Computed values

WCa₂O₅ (C2)
functional: HSE06
E_form: -2.74 eV per atom